InSb2SeTe3 (Pm); rev-vdW-DF2; near-Fermi-level density of states (DOS, window half-width ≈ 0.4 eV) 0.382 states/eV per atom; ΔE_mix vs. R-3m InSb2Te4 and R-3m InSb2Se4 7.535 meV per atom
GeSe2 (Fdd2), substitutional Sc on the Ge site (Sc_{Ge}) (site 1 of 2), 1/12 substitution; HSE06 hybrid DFT; calculated largest energy gap near the Fermi level 1.083 eV; calculated gap between the highest occupied and lowest unoccupied levels 0.000 eV; maximum site-projected spin moment 0.166 Bohr magnetons; vs measured: undoped GeSe2 (amorphous, glass): optical gap 2.24 eV (approximate)